Calculated properties

DFT (PBEsol) gives a neutral missing N atom (V$_\text{N}$) (site 1 of 4) in AlW$_{2}$NbN$_{4}$ in Pm (32 atoms per supercell, pure elements as reference) an energy of formation of 2.18 eV.

r2SCAN meta-GGA predicts that a neutral Pd vacancy in IrPd2Te6 in P-31m (27-atom cell, from the pure elements) has an energy of formation of 1.49 eV.

r2SCAN+D3(BJ) gives a neutral missing Se atom (V$_\text{Se}$) in AgLaOSe in P4/nmm (32 atoms per supercell, pure elements as reference) an energy of formation of 2.56 eV.

MACE-MPA-0 (machine-learned potential) predicts that a neutral missing S atom (V$_\text{S}$) (site 1 of 4) in ordered Mg$_{0.125}$Zn$_{0.875}$S$_{0.5}$Se$_{0.5}$ in P3m1 (48 atoms per supercell, pure elements as reference) has an energy of formation of 3.91 eV.

PET-OMat-S (machine-learned potential) gives a neutral missing Si atom (V$_\text{Si}$) in Co$_{9}$ThSi$_{2}$ in I4$_{1}$/amd (24 atoms per supercell, pure elements as reference) an energy of formation of 3.22 eV.

r2SCAN+D3(BJ) predicts that a neutral missing S atom (V$_\text{S}$) (next to 1 Mo and 2 Ta) in MoTaS$_{2}$Se$_{2}$ in Pmc2$_{1}$ (24 atoms per supercell, pure elements as reference) has an energy of formation of 3.43 eV.

r2SCAN meta-GGA predicts that a neutral Ti-on-Ta antisite defect (Ti$_\text{Ta}$) (site 1 of 2) in TiTa$_{2}$Si$_{3}$C$_{6}$ in P3m1 (36 atoms per supercell, pure elements as reference) has an energy of formation of -0.68 eV.

SG4 gives a neutral missing Y atom (V$_\text{Y}$) in IrRuYSi$_{2}$ in I$\bar{4}$m2 (25 atoms per supercell, pure elements as reference) (remark: doubtful: it includes the strain energy of another functional's geometry) an energy of formation of 5.43 eV.

DFT (PBEsol) predicts that a neutral In-on-P antisite in In5NP4 in I-4 (30-atom cell, from the pure elements) has an energy of formation of 2.47 eV.

r2SCAN meta-GGA gives a neutral Ge interstitial in SnGe11 in C222 (24-atom cell, Sn-rich) (remark: doubtful) an energy of formation of 3.85 eV.

r2SCAN+D3(BJ) predicts that a neutral Ga-on-In antisite defect (Ga$_\text{In}$) (next to 1 In and 3 Se) in GaIn$_{2}$Se$_{3}$ in C2/m (36 atoms per supercell, pure elements as reference) has an energy of formation of 0.05 eV.

DFT (PBEsol) predicts that a neutral missing Pt atom (V$_\text{Pt}$) (site 3 of 6) in ordered IrPt$_{3}$Ge$_{0.5}$Si$_{3.5}$ in Pm (32 atoms per supercell, pure elements as reference) has an energy of formation of 1.66 eV.

r2SCAN meta-GGA predicts that a neutral Mg-on-Ge antisite defect (Mg$_\text{Ge}$) (site 1 of 3) in Pd$_{3}$MgSr$_{2}$Ge$_{4}$ in P$\bar{4}$m2 (30 atoms per supercell, pure elements as reference) has an energy of formation of -0.22 eV.

PET-OMat-S (machine-learned potential) gives a neutral missing In atom (V$_\text{In}$) (site 2 of 5) in AlIn$_{5}$As$_{3}$Sb$_{3}$ in Pm (24 atoms per supercell, pure elements as reference) an energy of formation of 2.52 eV.

HSE06 hybrid DFT predicts that a neutral missing vanadium atom (Va$_\text{V}$) (site 1 of 2) in Ga$_{6}$V$_{6}$Hf in Immm (26 atoms per supercell, pure elements as reference) (remark: doubtful: it includes the strain energy of another functional's geometry) has an energy of formation of 2.45 eV.

r2SCAN+D3(BJ) predicts that a neutral missing O atom (V$_\text{O}$) (site 8 of 8) in Nb$_{2}$AlScO$_{8}$ in Cm (36 atoms per supercell, pure elements as reference) (remark: doubtful: it includes the strain energy of another functional's geometry) has an energy of formation of 6.30 eV.

HSE06 hybrid DFT gives a neutral P vacancy (site 2 of 4) in In6P4AsSb in C2 (36-atom cell, from the pure elements) (remark: doubtful: it includes the strain energy of another functional's geometry) an energy of formation of 2.78 eV.

DFT (PBEsol) predicts that a neutral native Bi interstitial (Bi$_\text{i}$) in NaGeBiTe$_{3}$ in P3m1 (24 atoms per supercell, pure elements as reference) has an energy of formation of 2.61 eV.

PET-MAD-S 1.6 (machine-learned potential) gives a neutral Y-on-In antisite defect (Y$_\text{In}$) in In$_{2}$ZnY in P4/mmm (32 atoms per supercell, pure elements as reference) an energy of formation of 0.30 eV.

HSE06 hybrid DFT gives a neutral native Se interstitial (Se$_\text{i}$) in ordered W$_{0.25}$Mo$_{0.75}$Se$_{1.25}$Te$_{0.75}$ in Pm (24 atoms per supercell, pure elements as reference) (remark: doubtful: it includes the strain energy of another functional's geometry) an energy of formation of 2.52 eV.

PBEsol+D3(BJ) gives a neutral missing Te atom (V$_\text{Te}$) in La$_{5}$Si$_{2}$Te in Fmmm (32 atoms per supercell, pure elements as reference) (remark: doubtful: it includes the strain energy of another functional's geometry) an energy of formation of 4.60 eV.

DFT-LDA gives a neutral missing As atom (V$_\text{As}$) (site 5 of 6) in ordered Ga$_{0.5}$Al$_{0.5}$As in P3m1 (48 atoms per supercell, pure elements as reference) (remark: doubtful: it includes the strain energy of another functional's geometry) an energy of formation of 4.02 eV.

MACE-MPA-0 (machine-learned potential) gives a neutral missing Nb atom (V$_\text{Nb}$) (site 1 of 2) in Nb$_{2}$ZrN$_{3}$ in R32 (48 atoms per supercell, pure elements as reference) an energy of formation of 2.55 eV.

PET-MAD-S 1.6 (machine-learned potential) predicts that a neutral native Ge interstitial (Ge$_\text{i}$) in Fr$_{2}$GeP$_{2}$ in Ibam (30 atoms per supercell, pure elements as reference) has an energy of formation of 1.53 eV.